Compound, Symmetry, Functional, Remark, Bulk modulus [GPa]
monoclinic Br4 Hf1 I2 Ru1, C2/m, vdW-DF, -, 10
monoclinic Pd1 S1 Sn1 Te3, Cm, r²SCAN+D3(BJ), doubtful, 53
tetragonal Ag4 Ga1 Mg1 Zn2, P4/mmm, DFT (PBEsol), -, 98
trigonal Bi1 Cs1 F6 Zn1, P312, HISS, -, 27
rhombohedral Ge1 Si6 Sn3, R3m, GFN1-xTB (tight binding), -, 68
CaCu4Cd, F-43m, HSE06 hybrid DFT, -, 76
monoclinic Ba1 Cd1 Sr2 Te4, P2/m, DFT (PBEsol), -, 35
trigonal Ba3 O9 Pb1 Zr2, P-3m1, DFT (PBEsol), -, 149
Hf2Mo2CN3, P4/mmm, DFT (PBEsol), -, 312
rhombohedral Au1 Ga1 Mg1 Sr1, R3m, DFT (PBEsol), -, 38
IrTaO4, I41md, SevenNet-l3i5 (machine-learned potential), -, 249
monoclinic As1 Sb5 Y3 Zr3, Cm, DFT (PBEsol), -, 84
HgBeS2, Cm, DFT (PBEsol), -, 75
tetragonal Ga3 Mg2 Si1 Y6, I4mm, PET-OMAD-S (machine-learned potential), -, 57
Mn4Pt4BiSb3, P-43m, r2SCAN meta-GGA, -, 113
monoclinic Hg2 Li2 Se1 Te1, C2/m, DFT (PBEsol), -, 20
orthorhombic Ba2 Ca1 Se4 Sr1, Cmmm, DFT (PBEsol), -, 44
monoclinic S2 Se1 Te2 Zn5, Cm, Stillinger-Weber (force field), -, 84
CsFeF6, R-3m, B3LYP, -, 11
rhombohedral Ir1 Ti3 Zr2, R-3m, HSE06 hybrid DFT, -, 145
orthorhombic Ag2 Cd1 Se2 Te2 Zr1, Fmm2, PET-OMAD-S (machine-learned potential), -, 47
tetragonal Mo1 Ru1 V2, P4/mmm, MACE-MPA-0 (machine-learned potential), -, 265
Ti3TaC, Pm-3m, MACE-MPA-0 (machine-learned potential), -, 151
trigonal Cd1 Mg2 S4 Zn1, P3m1, PET-OMat-S (machine-learned potential), -, 57
orthorhombic Hf3 Sc1 Ti2, Amm2, DFT (PBEsol), -, 102
tetragonal Ag4 Ge1 Zn4, I4/mmm, DFT (PBEsol), -, 103
rhombohedral Ag1 Ga1 Sr1 Zn1, R3m, DFT (PBEsol), -, 47
trigonal Ba3 Se2 Te1, P-3m1, DFT (PBEsol), -, 37
tetragonal Cd1 Li2 O4 Pb1, I-42m, DFT (PBEsol), -, 57
monoclinic C4 Nb3 Zr3, C2, PET-OMAD-S (machine-learned potential), -, 214
rhombohedral Cs3 K1 O6 Pb4, R3, HSE06 hybrid DFT, -, 17
tetragonal Al2 Po1 S4, I4/m, rVV10+SOC, -, 24